DFT results

r2SCAN with half a core hole run on amorphous oxide of In and Zn in the atomic ratio 2:1, O atom (neighbours In at 2.08 Å (which has 6 O), In at 2.10 Å (5 O), In at 2.14 Å (5 O); 2.88 Å from the defect) at an O vacancy (charge 0; the missing O was bonded to 3 In; nearest metals In at 1.6 Å, In at 2.0 Å, In at 2.3 Å, In at 3.6 Å and In at 3.6 Å), convolved with a 1 eV broadening function, energies calibrated on the observed peak of ZnO (remark: not checked against measurements; a learned potential made the glass; it may ionize in a larger cell) finished: X-ray absorption cross-section σ at O K-edge peak 1 of 4 = 0.98 Mb, peak absorption cross section at the oxygen K edge (2nd peak out of 4) = 0.74 Mb, photoabsorption cross-section σ at the 3rd of 4 O K-edge peaks = 0.72 Mb, peak absorption cross section σ_peak at the oxygen K edge (4th peak out of 4) = 0.63 Mb
r2SCAN with half a core hole run on non-crystalline In–Ga–Zn oxide with [In]:[Ga]:[Zn] = 2:3:1, O atom (neighbours Ga at 1.93 Å (which has 4 O), In at 2.22 Å (6 O), Zn at 2.22 Å (4 O), In at 2.34 Å (6 O); 3.91 Å from the defect) at an O vacancy (charge +2; the missing O was bonded to 1 In and 2 Ga; nearest metals In at 1.9 Å, Ga at 2.5 Å, Ga at 2.6 Å, Ga at 3.0 Å and Ga at 3.3 Å), convolved with a 1 eV broadening function, energies calibrated on the observed peak of ZnO (remark: not checked against measurements; a learned potential made the glass) finished: X-ray absorption cross-section σ at O K-edge peak 1 of 2 = 1.10 Mb, peak absorption cross section at the oxygen K edge (2nd peak out of 2) = 1.17 Mb
r2SCAN with a full core hole run on non-crystalline In–Ga–Zn oxide with [In]:[Ga]:[Zn] = 3:2:1, O atom (neighbours Zn at 1.95 Å (which has 5 O), In at 2.15 Å (5 O), In at 2.17 Å (5 O), In at 2.22 Å (6 O)), defect-free, melt-quenched sample 8, broadened by 1 eV, energy scale aligned to the experimental peak of ZnO (remark: not checked against measurements; a learned potential made the glass) finished: X-ray absorption cross-section σ at O K-edge peak 1 of 2 = 1.11 Mb, peak absorption cross section at the oxygen K edge (2nd peak out of 2) = 0.96 Mb
r2SCAN with a full core hole run on amorphous InGaZnO4 (cooled at 3 K/ps), O atom (neighbours Ga at 1.93 Å (which has 5 O), Ga at 1.99 Å (5 O), In at 2.26 Å (6 O), In at 2.27 Å (6 O); 1.67 Å from the defect) at an O vacancy (charge +2; the missing O was bonded to 3 Ga; nearest metals Ga at 1.6 Å, Ga at 2.1 Å, Ga at 2.7 Å, Ga at 2.7 Å and In at 3.2 Å), 1 eV broadening, energy scale calibrated to ZnO's measured peak (remark: not checked against measurements; a learned potential made the glass; includes a lasting rearrangement of the glass) finished: X-ray absorption cross-section σ at O K-edge peak 1 of 2 = 1.31 Mb, peak absorption cross section at the oxygen K edge (2nd peak out of 2) = 0.87 Mb
r2SCAN with a full core hole run on amorphous In-Ga oxide (In:Ga = 2:1), O atom (neighbours Ga at 1.90 Å (which has 4 O), In at 2.10 Å (5 O), In at 2.21 Å (5 O)), defect-free, quenched sample 3, 1 eV broadening, energy scale calibrated to ZnO's measured peak (remark: not checked against measurements; a learned potential made the glass) finished: X-ray absorption cross-section σ at O K-edge peak 1 of 2 = 0.93 Mb, peak absorption cross section at the oxygen K edge (2nd peak out of 2) = 0.82 Mb
r2SCAN with half a core hole run on amorphous oxide of Ga and Zn in the atomic ratio 1:5, O atom (neighbours Ga at 1.87 Å (which has 4 O), Zn at 2.00 Å (4 O), Zn at 2.06 Å (3 O), Zn at 2.08 Å (4 O)), defect-free, melt-quenched sample 1, broadened by 1 eV, energy scale aligned to the experimental peak of ZnO (remark: not checked against measurements; a learned potential made the glass) finished: height of the only peak in the O K-edge absorption cross-section = 1.40 Mb
r2SCAN with a full core hole run on non-crystalline In–Ga–Zn oxide with [In]:[Ga]:[Zn] = 1:2:1, O atom (neighbours Zn at 1.87 Å (which has 4 O), Ga at 1.90 Å (3 O), In at 2.04 Å (5 O); 3.27 Å from the defect) at an O vacancy (charge 0; the missing O was bonded to 2 Ga and 1 Zn; nearest metals Zn at 1.6 Å, Ga at 1.7 Å, Ga at 2.3 Å, Ga at 2.8 Å and Zn at 3.7 Å), convolved with a 1 eV broadening function, energies calibrated on the observed peak of ZnO (remark: not checked against measurements; a learned potential made the glass) finished: X-ray absorption cross-section σ at O K-edge peak 1 of 3 = 0.91 Mb, peak absorption cross section at the oxygen K edge (2nd peak out of 3) = 0.79 Mb, photoabsorption cross-section σ at the 3rd of 3 O K-edge peaks = 0.44 Mb
LAK with a full core hole on r2SCAN geometries run on amorphous In-Ga-Zn oxide (In:Ga:Zn = 10:1:1), O atom (neighbours In at 2.07 Å (which has 6 O), In at 2.08 Å (6 O), In at 2.09 Å (6 O)), defect-free, quenched sample 6, 1 eV broadening, energy scale calibrated to ZnO's measured peak (remark: not checked against measurements; a learned potential made the glass) finished: X-ray absorption cross-section σ at O K-edge peak 1 of 2 = 1.09 Mb, peak absorption cross section at the oxygen K edge (2nd peak out of 2) = 0.87 Mb
r2SCAN with half a core hole run on amorphous oxide of Ga and Zn in the atomic ratio 1:2, O atom (neighbours Zn at 1.84 Å (which has 3 O), Zn at 1.98 Å (4 O), Zn at 2.00 Å (4 O), Zn at 2.02 Å (4 O); 3.3 Å from the defect) at an O vacancy (charge +2; the missing O was bonded to 4 Zn; nearest metals Zn at 2.4 Å, Zn at 2.5 Å, Zn at 2.7 Å, Zn at 2.8 Å and Zn at 3.2 Å), convolved with a 1 eV broadening function, energies calibrated on the observed peak of ZnO (remark: not checked against measurements; a learned potential made the glass) finished: X-ray absorption cross-section σ at O K-edge peak 1 of 3 = 0.81 Mb, peak absorption cross section at the oxygen K edge (2nd peak out of 3) = 1.20 Mb, photoabsorption cross-section σ at the 3rd of 3 O K-edge peaks = 0.61 Mb
LAK with a full core hole on r2SCAN geometries run on amorphous oxide of In and Zn in the atomic ratio 1:1, O atom (neighbours Zn at 2.05 Å (which has 4 O), In at 2.12 Å (6 O), In at 2.15 Å (5 O), In at 2.31 Å (7 O)), defect-free, melt-quenched sample 7, broadened by 1 eV, energy scale aligned to the experimental peak of ZnO (remark: not checked against measurements; a learned potential made the glass) finished: X-ray absorption cross-section σ at O K-edge peak 1 of 3 = 0.92 Mb, peak absorption cross section at the oxygen K edge (2nd peak out of 3) = 0.74 Mb, photoabsorption cross-section σ at the 3rd of 3 O K-edge peaks = 0.36 Mb
r2SCAN with half a core hole run on amorphous oxide of In and Zn in the atomic ratio 1:3, O atom (neighbours Zn at 1.94 Å (which has 4 O), Zn at 1.99 Å (4 O), Zn at 2.06 Å (4 O), Zn at 2.07 Å (4 O); 3.94 Å from the defect) at an O vacancy (charge 0; the missing O was bonded to 4 Zn; nearest metals Zn at 1.2 Å, Zn at 1.5 Å, Zn at 2.6 Å, Zn at 3.0 Å and Zn at 3.0 Å), convolved with a 1 eV broadening function, energies calibrated on the observed peak of ZnO (remark: not checked against measurements; a learned potential made the glass; it may ionize in a larger cell; includes a lasting rearrangement of the glass) finished: height of the only peak in the O K-edge absorption cross-section = 1.19 Mb
r2SCAN with half a core hole run on amorphous oxide of In and Ga in the atomic ratio 3:1, O atom (neighbours Ga at 1.86 Å (which has 5 O), In at 2.15 Å (6 O), In at 2.15 Å (6 O), In at 2.27 Å (6 O)), defect-free, melt-quenched sample 6, broadened by 1 eV, energy scale aligned to the experimental peak of ZnO (remark: not checked against measurements; a learned potential made the glass) finished: X-ray absorption cross-section σ at O K-edge peak 1 of 3 = 1.23 Mb, peak absorption cross section at the oxygen K edge (2nd peak out of 3) = 0.95 Mb, photoabsorption cross-section σ at the 3rd of 3 O K-edge peaks = 0.95 Mb
LAK with a full core hole on r2SCAN geometries run on a-In2O3, O atom (neighbours In at 2.09 Å (which has 5 O), In at 2.15 Å (5 O), In at 2.19 Å (5 O), In at 2.31 Å (6 O)), defect-free, melt-quenched sample 7, broadened by 1 eV, energy scale aligned to the experimental peak of ZnO (remark: not checked against measurements; a learned potential made the glass) finished: X-ray absorption cross-section σ at O K-edge peak 1 of 2 = 1.07 Mb, peak absorption cross section at the oxygen K edge (2nd peak out of 2) = 0.79 Mb
r2SCAN with half a core hole run on amorphous oxide of In and Ga in the atomic ratio 1:5, mean spectrum of 8 random O atoms, defect-free, melt-quenched sample 8, broadened by 1 eV, energy scale aligned to the experimental peak of ZnO (remark: not checked against measurements; a learned potential made the glass) finished: X-ray absorption cross-section σ at O K-edge peak 1 of 2 = 1.02 Mb, peak absorption cross section at the oxygen K edge (2nd peak out of 2) = 0.98 Mb
r2SCAN with a full core hole run on amorphous oxide of Ga and Zn in the atomic ratio 1:1, O atom (neighbours Ga at 1.85 Å (which has 4 O), Ga at 1.92 Å (4 O), Ga at 2.01 Å (5 O), Zn at 2.22 Å (4 O); 2.58 Å from the defect) at an O vacancy (charge +2; the missing O was bonded to 1 Ga and 3 Zn; nearest metals Ga at 2.1 Å, Zn at 2.2 Å, Zn at 2.2 Å, Zn at 2.2 Å and Ga at 3.0 Å), convolved with a 1 eV broadening function, energies calibrated on the observed peak of ZnO (remark: not checked against measurements; a learned potential made the glass; includes a lasting rearrangement of the glass) finished: X-ray absorption cross-section σ at O K-edge peak 1 of 3 = 1.41 Mb, peak absorption cross section at the oxygen K edge (2nd peak out of 3) = 0.83 Mb, photoabsorption cross-section σ at the 3rd of 3 O K-edge peaks = 1.01 Mb
LAK with a full core hole on r2SCAN geometries run on amorphous oxide of In and Zn in the atomic ratio 1:5, O atom (neighbours Zn at 1.94 Å (which has 4 O), Zn at 1.95 Å (4 O), Zn at 1.97 Å (3 O), Zn at 2.01 Å (3 O); 2.65 Å from the defect) at an O vacancy (charge 0; the missing O was bonded to 4 Zn; nearest metals Zn at 1.5 Å, Zn at 1.8 Å, Zn at 2.0 Å, Zn at 2.4 Å and Zn at 3.2 Å), convolved with a 1 eV broadening function, energies calibrated on the observed peak of ZnO (remark: not checked against measurements; a learned potential made the glass) finished: height of the only peak in the O K-edge absorption cross-section = 1.08 Mb
r2SCAN with a full core hole run on amorphous In-Ga oxide (In:Ga = 1:2), O atom (neighbours Ga at 1.83 Å (which has 4 O), In at 2.06 Å (5 O), In at 2.15 Å (5 O)), defect-free, quenched sample 5, 1 eV broadening, energy scale calibrated to ZnO's measured peak (remark: not checked against measurements; a learned potential made the glass) finished: X-ray absorption cross-section σ at O K-edge peak 1 of 4 = 1.21 Mb, peak absorption cross section at the oxygen K edge (2nd peak out of 4) = 0.88 Mb, photoabsorption cross-section σ at the 3rd of 4 O K-edge peaks = 0.60 Mb, peak absorption cross section σ_peak at the oxygen K edge (4th peak out of 4) = 0.42 Mb
r2SCAN with half a core hole run on amorphous oxide of In and Zn in the atomic ratio 1:2, O atom (neighbours Zn at 1.96 Å (which has 4 O), Zn at 1.98 Å (4 O), Zn at 1.99 Å (4 O), In at 2.09 Å (5 O)), defect-free, melt-quenched sample 4, broadened by 1 eV, energy scale aligned to the experimental peak of ZnO (remark: not checked against measurements; a learned potential made the glass) finished: X-ray absorption cross-section σ at O K-edge peak 1 of 3 = 0.92 Mb, peak absorption cross section at the oxygen K edge (2nd peak out of 3) = 1.13 Mb, photoabsorption cross-section σ at the 3rd of 3 O K-edge peaks = 1.08 Mb